{"compound": "Sc2GeO4", "space_group": "#227", "method": "PBE0", "computed electronic band gap [eV]": 3.98}
{"compound": "TaSn2PtS8", "space_group": "#10", "system": "+1% biaxial strain in the (001) plane", "method": "HSE06", "computed electronic band gap [eV]": 0.00}
{"compound": "ZrMnSb", "space_group": "#129", "method": "r2SCAN", "computed electronic band gap [eV]": 0.00}
{"compound": "TaW3SSe7", "space_group": "#156", "method": "GFN1-xTB (tight binding)", "computed electronic band gap [eV]": 0.00}